Within r2SCAN on HSE06 geometries, Al on Si's site next to a vacancy of C in 4H-SiC (P63mc) (4H polytype, charge -2, spin 1/2, on the hexagonal site of Si and the quasi-cubic site of C, about Cs symmetry, nucleus: C with 4 Si at 1.85 to 1.90 Å, 1.9 Å from the atom with the most spin, mean of 2 alike) (remark: in a test radical the isotropic part was over 25% off the all-electron value) is found to have an isotropic ¹³C hyperfine coupling constant of 7.10 MHz and an anisotropic ¹³C HFC A_aniso (A∥ = A_iso + 2A_aniso) of 1.63 MHz.

As on C's site in C (Fd-3m) (charge 0, spin 1/2, about C3v symmetry, nucleus: C with 4 C at 1.54 Å, 6.13 Å from the atom with the most spin) was studied in PBEsol on HSE06 geometries (remark: the cell is far too small for this state), where its isotropic ¹³C hyperfine coupling constant equals 27.0 MHz, its anisotropic ¹³C HFC A_aniso (A∥ = A_iso + 2A_aniso) equals 0.02 MHz and its Voronoi spin population of the atom equals 0.005 electrons.

Within r2SCAN on HSE06 geometries, the complex formed by a C dopant on an O site and a Ge dopant on a Si site in low quartz (silica) (charge -1, spin 1/2, about C1 symmetry, nucleus: C with 1 Si at 1.76 Å and 1 Ge at 1.82 Å, part of the defect and with the most spin) (remark: in a test radical the isotropic part was over 25% off the all-electron value) is found to have an isotropic ¹³C hyperfine coupling constant of 122 MHz and an anisotropic ¹³C HFC A_aniso (A∥ = A_iso + 2A_aniso) of 67.5 MHz.

The complex formed by a substitutional Ge atom and a C interstitial in diamond cubic silicon (Fd-3m) (charge +1, spin 1/2, about Cs symmetry, nucleus: C with 3 Si at 1.77 to 1.85 Å, part of the defect and with the most spin) was studied in DD-PBE0 on HSE06 geometries (remark: sensitive to the k-mesh; rough, as it's sensitive to the k-mesh), where its isotropic ¹³C hyperfine coupling constant equals 41.4 MHz and its anisotropic ¹³C HFC A_aniso (A∥ = A_iso + 2A_aniso) equals 41.8 MHz.